DFT results

| Formula | Case | Method | Remark | Result |
|---|---|---|---|---|
| reaction CH3OH* → CH3* + OH* on Rh(111) precovered with 2.5 Me-amd per nm² | 1.57 nm² cell, Me-amd: N,N'-dimethylacetamidinate | harmonic transition-state theory on rev-vdW-DF2 | this method missed its lab check on clean surfaces' barriers; the barrier may be too high, as the path starts above the reactants' lowest state | log10 of the forward rate constant in s⁻¹ at 200 °C -7.2; log10 of the forward rate constant in s⁻¹ at 300 °C -3.8; log10 of the forward rate constant in s⁻¹ at 400 °C -1.3; log₁₀(k_−1/s⁻¹), reverse step, per site with θ = 1 for each reacting adsorbate, T = 300 °C -4.4; log10 of the reactive sticking coefficient at 300 °C, neglecting site blocking by the layer -13.0 |
| reaction Ru(EtCp)2* → Ru(EtCp)* + (EtCp)* on Al-terminated RuAl(100) precovered with 2.5 CH3 per nm² | simulation cell of 1.61 nm² in the surface plane | harmonic transition-state theory on RPBE//rev-vdW-DF2 | the saddle has no imaginary mode on a rigid slab; DFT didn't follow the whole path; may be too fast, as any rise to the separated fragments isn't counted; the reactant is unbound in this method, so this means little | log10 of the forward rate constant in s⁻¹ at 200 °C -14.3; log10 of the forward rate constant in s⁻¹ at 300 °C -9.7; log10 of the forward rate constant in s⁻¹ at 400 °C -6.5 |
| reaction AlH(acac)* → AlH* + acac* on Al/Cu-terminated θ-CuAl2(101) | acac: acetylacetonate | harmonic transition-state theory on r2SCAN+rVV10//rev-vdW-DF2 | the same calculation in rev-vdW-DF2 missed its lab check on barriers | log10 of the forward rate constant in s⁻¹ at 200 °C 1.3; log10 of the forward rate constant in s⁻¹ at 300 °C 3.7; log10 of the forward rate constant in s⁻¹ at 400 °C 5.5; log₁₀(k_−1/s⁻¹), reverse step, per site with θ = 1 for each reacting adsorbate, T = 300 °C 7.9 |
| Ru(acac)3(ads) → Ru(CH3C(O)CHC(CH2)O)(acac)2(ads) + H(ads) on Si-precovered Ru(10-15) (5.9 Si/nm²) | 1.69 nm² cell, acac: acetylacetonate | harmonic transition-state theory on RPBE//rev-vdW-DF2 | may be too fast, as any rise to the separated fragments isn't counted; the reactant is unbound in this method, so this means little | log10 of the forward rate constant in s⁻¹ at 200 °C 12.8; log10 of the forward rate constant in s⁻¹ at 300 °C 13.0; log10 of the forward rate constant in s⁻¹ at 400 °C 13.1 |
| reaction Al(CH3CH(CH2)CH3)(acac)* → Al(CH3CH(CH2)CH3)* + acac* on Al-terminated Ni2Al3(10-11) | acac: acetylacetonate | harmonic transition-state theory on r2SCAN+rVV10//rev-vdW-DF2 | the same calculation in rev-vdW-DF2 missed its lab check on barriers | log10 of the forward rate constant in s⁻¹ at 200 °C -3.0; log10 of the forward rate constant in s⁻¹ at 300 °C 0.0; log10 of the forward rate constant in s⁻¹ at 400 °C 2.0; log₁₀(k_−1/s⁻¹), reverse step, per site with θ = 1 for each reacting adsorbate, T = 300 °C 1.1 |
| reaction AlH3(N(CH3)3)* → AlH3* + N(CH3)3* on Mo(110) carrying 8.0 preadsorbed Cl per nm² | simulation cell of 1.12 nm² in the surface plane | harmonic transition-state theory on RPBE//rev-vdW-DF2 | the layer rearranges into a higher form than its reference, and a lower one may exist; it may split as it lands; the barrier may be too high, as the path starts above the reactants' lowest state; only an estimate, as no saddle converged; may be too fast, as any rise to the separated fragments isn't counted | log10 of the forward rate constant in s⁻¹ at 200 °C -1.0; log10 of the forward rate constant in s⁻¹ at 300 °C 1.8; log10 of the forward rate constant in s⁻¹ at 400 °C 3.7 |
| the reaction HCOOH* → CHOH* + O* on Ir(211) precovered with 1.8 CH2CHCH2 per nm² | 1.09 nm² cell | harmonic transition-state theory on optB88-vdW//rev-vdW-DF2 | the same calculation in rev-vdW-DF2 missed its lab check on clean surfaces' barriers | log10 of the forward rate constant in s⁻¹ at 200 °C 5.3; log10 of the forward rate constant in s⁻¹ at 300 °C 6.6; log10 of the forward rate constant in s⁻¹ at 400 °C 7.5; log₁₀(k_−1/s⁻¹), reverse step, per site with θ = 1 for each reacting adsorbate, T = 300 °C 1.8 |
| ligand dissociation step Al(N(CH3)2)F2_ads → AlF2_ads + N(CH3)2_ads on the Al-terminated NiAl(100) slab | - | harmonic transition-state theory on optB88-vdW//rev-vdW-DF2 | the same calculation in rev-vdW-DF2 missed its lab check on barriers | log10 of the forward rate constant in s⁻¹ at 200 °C 5.0; log10 of the forward rate constant in s⁻¹ at 300 °C 6.6; log10 of the forward rate constant in s⁻¹ at 400 °C 7.7; log₁₀(k_−1/s⁻¹), reverse step, per site with θ = 1 for each reacting adsorbate, T = 300 °C 8.8; common logarithm of the reaction probability per molecule striking the surface from the gas at 300 °C 0.0 |
| SiH2Cl2* → SiH2Cl* + Cl* on Ni/Si-terminated NiSi(111) with 8.6 preadsorbed CO per nm² | simulation cell of 1.16 nm² in the surface plane | harmonic transition-state theory on rev-vdW-DF2 | this method missed its lab check on clean surfaces' barriers; the surface itself rearranges; the barrier may be too high, as the path starts above the reactants' lowest state; the layer rearranges into a higher form than its reference, and a lower one may exist | log10 of the forward rate constant in s⁻¹ at 200 °C -19.8; log10 of the forward rate constant in s⁻¹ at 300 °C -14.3; log10 of the forward rate constant in s⁻¹ at 400 °C -10.5 |
| Ti5Si3(0001), Si/Ti-terminated: cyclo[CCHCHCHCH]* → cyclo[CCCHCHCH]* + H* | - | harmonic transition-state theory on r2SCAN+rVV10//rev-vdW-DF2 | the same calculation in rev-vdW-DF2 missed its lab check on barriers; run without spin, with rev-vdW-DF2's change with spin added; the program warned about an electronic state | log10 of the forward rate constant in s⁻¹ at 200 °C 10.7; log10 of the forward rate constant in s⁻¹ at 300 °C 11.1; log10 of the forward rate constant in s⁻¹ at 400 °C 11.4; log₁₀(k_−1/s⁻¹), reverse step, per site with θ = 1 for each reacting adsorbate, T = 300 °C -4.3 |
| Si3H8* → SiH3SiHSiH3* + H* step on Si-terminated CoSi2(111) at a CO precoverage of 3.6 nm⁻² | simulation cell of 1.12 nm² in the surface plane | harmonic transition-state theory on rev-vdW-DF2 | this method missed its lab check on clean surfaces' barriers | log10 of the forward rate constant in s⁻¹ at 200 °C 7.4; log10 of the forward rate constant in s⁻¹ at 300 °C 8.2; log10 of the forward rate constant in s⁻¹ at 400 °C 8.8 |
| surface reaction HfH(NH2)Cl2_ads → HfHCl2_ads + NH2_ads at the Hf/N-terminated (100) surface of HfN | - | harmonic transition-state theory on optB88-vdW//rev-vdW-DF2 | the same calculation in rev-vdW-DF2 missed its lab check on barriers | log10 of the forward rate constant in s⁻¹ at 200 °C -3.3; log10 of the forward rate constant in s⁻¹ at 300 °C -0.5; log10 of the forward rate constant in s⁻¹ at 400 °C 1.5; log₁₀(k_−1/s⁻¹), reverse step, per site with θ = 1 for each reacting adsorbate, T = 300 °C 9.9 |
| SiCl4* → SiCl3* + Cl* on Co/Si-terminated CoSi(100) with 3.4 preadsorbed CO per nm² | simulation cell of 1.17 nm² in the surface plane | harmonic transition-state theory on optB88-vdW//rev-vdW-DF2 | the same calculation in rev-vdW-DF2 missed its lab check on clean surfaces' barriers; DFT didn't follow the whole path; may be too fast, as any rise to the separated fragments isn't counted | log10 of the forward rate constant in s⁻¹ at 200 °C 7.0; log10 of the forward rate constant in s⁻¹ at 300 °C 8.0; log10 of the forward rate constant in s⁻¹ at 400 °C 8.7 |
| the reaction Mo(PF3)6* → Mo(PF3)5* + PF3* on Si-terminated tetragonal MoSi2(112) precovered with 3.6 I per nm² | 1.65 nm² cell | harmonic transition-state theory on RPBE//rev-vdW-DF2 | the surface itself rearranges; only an estimate, as no saddle converged; may be too fast, as any rise to the separated fragments isn't counted; the reactant is unbound in this method, so this means little | log10 of the forward rate constant in s⁻¹ at 200 °C -45.5; log10 of the forward rate constant in s⁻¹ at 300 °C -35.8; log10 of the forward rate constant in s⁻¹ at 400 °C -28.9 |
| Ta(CH3)(NH)Cl* → Ta(CH3)(NH)* + Cl* on the N-terminated ε-TaN(10-11) surface | - | harmonic transition-state theory on r2SCAN+rVV10//rev-vdW-DF2 | the same calculation in rev-vdW-DF2 missed its lab check on barriers; an earlier saddle may be higher | log10 of the forward rate constant in s⁻¹ at 200 °C 2.6; log10 of the forward rate constant in s⁻¹ at 300 °C 4.5; log10 of the forward rate constant in s⁻¹ at 400 °C 5.8; log₁₀(k_−1/s⁻¹), reverse step, per site with θ = 1 for each reacting adsorbate, T = 300 °C 6.0 |
| MoCl4* → MoCl3* + Cl* on Si-terminated Mo3Si(110) with 8.9 Si/nm² preadsorbed | simulation cell of 1.35 nm² in the surface plane | harmonic transition-state theory on optB88-vdW//rev-vdW-DF2 | the same calculation in rev-vdW-DF2 missed its lab check on clean surfaces' barriers; no saddle was found on the path; may be too fast, as any rise to the separated fragments isn't counted | log10 of the forward rate constant in s⁻¹ at 200 °C 13.0; log10 of the forward rate constant in s⁻¹ at 300 °C 13.1; log10 of the forward rate constant in s⁻¹ at 400 °C 13.1; common logarithm of the reaction probability per molecule striking the surface from the gas at 300 °C 0.0 |